We ran DD-PBE0 on H interstitial in amorphous In-Ga-O (In:Ga = 3:1) (180-atom sample no. 2) (remark: a learned potential made the glass; the activation energy is too high, to judge by measurements) and found that its long-range migration barrier from the deepest site (charge +1) is 1.26 eV.
We ran scalar-relativistic LDA on an isolated pair of neutral He and Te atoms (lowest electronic state found, classical scattering by the repulsive part of the potential, by centre-of-mass energy) (remark: not checked against measurements) and found that its momentum-transfer cross section (at 100 eV) is 1.80 Å², its momentum-transfer cross section (at 300 eV) is 0.912 Å², its momentum-transfer cross section (at 1000 eV) is 0.368 Å² and its momentum-transfer cross section (at 3000 eV) is 0.137 Å².
We ran HSE06 on r²SCAN geometries (VASP) on S on As's site at the coherent twin boundary on (111) in BAs (F-43m) (a rotation twin, charge +1) (remark: not checked against measurements; uncertain by about 0.005 eV from the potential step across the fault) and found that its segregation energy (on the site nearest the fault plane, negative if bound, from the side of the polar fault on which the guest's energy is lower) is 0.054 eV and its segregation energy (on the lowest site near the fault, negative if bound, from the side of the polar fault on which the guest's energy is lower) is -0.002 eV.
We ran transition-state theory on HSE06-D3(BJ)//r²SCAN+rVV10 with a ωB97M-V cluster correction on the reaction SiHCl3(g) → SiHCl2* + Cl* (dissociative adsorption) at two bonded surface atoms (bare Si and bare Si) on otherwise H-covered Si(110) (1.25 nm² cell) (remark: r2SCAN+rVV10 missed its lab check on barriers) and found that its log10 of the rate of crossing the barrier in s⁻¹ (from the gas at 1 Torr, per free site, 400 °C) is 2.3, its log10 of the rate of crossing the barrier in s⁻¹ (from the gas at 1 Torr, per free site, 600 °C) is 2.1, its log10 of the rate of crossing the barrier in s⁻¹ (from the gas at 1 Torr, per free site, 800 °C) is 2.0, its log10 of the rate of crossing the barrier in s⁻¹ (from the gas at 1 Torr, per free site, 1000 °C) is 1.9, its log10 of the rate constant of crossing the barrier in s⁻¹ (from the adsorbed state, 400 °C) is 10.0 and its log10 of the rate constant of crossing the barrier in s⁻¹ (from the adsorbed state, 600 °C) is 10.4.
When MoOCl4 adsorbed on amorphous MoO3 with 4.1 OH per nm² (a model of molybdenum's native oxide) (1.46 nm² cell) is calculated with transition-state theory on optB88-vdW//r²SCAN+rVV10 (remark: not checked against measurements; one patch of a glass that a learned potential made), the Arrhenius activation energy of molecular desorption (250 °C) is 0.87 eV, the log10 of the rate constant of molecular desorption in s⁻¹ (150 °C) is 6.7, the log10 of the rate constant of molecular desorption in s⁻¹ (250 °C) is 8.7, the log10 of the rate constant of molecular desorption in s⁻¹ (350 °C) is 10.0 and the log10 of the rate constant of molecular desorption in s⁻¹ (450 °C) is 11.0.
We ran r²SCAN+rVV10//rev-vdW-DF2 on MoBr4(g) + 4/3 SiH3CH3(g) → Mo(s) + 4/3 SiBr3CH3(g) + 2 H2(g) (remark: this method missed its lab check, putting depositions too far uphill) and found that its electronic reaction energy is -2.25 eV, its reaction free energy with each gas at 1 bar (200 °C) is -2.58 eV, its reaction free energy with each gas at 1 bar (300 °C) is -2.64 eV and its reaction free energy with each gas at 1 bar (400 °C) is -2.70 eV.
We ran optB88-vdW//rev-vdW-DF2 on c-[C(C(CH2)(CH3))CHCHC(CH3)(O)CHCH]* + O* → c-[C(C(CH)(CH3))CHCHC(CH3)(O)CHCH]* + OH* on Ru(10-11) (remark: the same calculation in rev-vdW-DF2 missed its lab check) and found that its activation barrier from the separately adsorbed reactants is 1.62 eV.
We ran TASK on r²SCAN geometries on P63mc 4H-SiC with 2.08% Al occupancy of the C sublattice (1.0×10²¹ cm⁻³) (periodic array of neutral dopants, site beside 4 Si (hexagonal), at the undoped r2SCAN lattice, site symmetry 3m, no spin-orbit coupling) (remark: not checked against measurements; another form is close in energy, and other methods may prefer it; the valence band edge is ill-defined) and found that its computed mean energy of the second-lowest minority-spin impurity band in the gap (above the valence band edge) is 1.38 eV, its computed bottom of the second-lowest minority-spin impurity band in the gap (above the valence band edge) is 1.29 eV, its computed top of the second-lowest minority-spin impurity band in the gap (above the valence band edge) is 1.45 eV, its filling of the second-lowest minority-spin impurity band in the gap is 50 %, its share on Al of the second-lowest minority-spin impurity band in the gap is 20 % and its share on Al's neighbors of the second-lowest minority-spin impurity band in the gap is 31 %.